Simulation summary

crystal; symmetry; system; theory; remark; result
ZrWSe4; R3m; 1/1 superlattice; r2SCAN; -; electronic density of states near the Fermi level (within about 0.4 eV) 0.262 states/eV per atom
Au2MnRhS4; P2; 1/1 superlattice; PBEsol+SOC; -; magnetic moment per atom 0.3 μB/atom
AsPTe2S4; P1; 1/1 superlattice; PBEsol; -; CBM effective mass 0.32 m0
Zr2Fe7; C2/m; -; PET-OMat-S (machine-learned potential); -; formation energy per atom -0.2 eV per atom
Ge3SSeTe; Imm2; -; AM05; doubtful: it includes the strain energy of another functional's geometry; formation energy per atom -0.1 eV per atom
ordered Hf0.5Zr0.5TaGe; I4mm; -; LDA; -; theoretical band gap Eg 0.0 eV
LaFI2; -; 2D form; rev-vdW-DF2; -; E_vac − E_CBM 4.0 eV
BSe (boron monoselenide); -; 2D form, two monolayers stacked with a 180° twist, selenium above selenium; HSE06+D3; -; E_vac − E_CBM 2.7 eV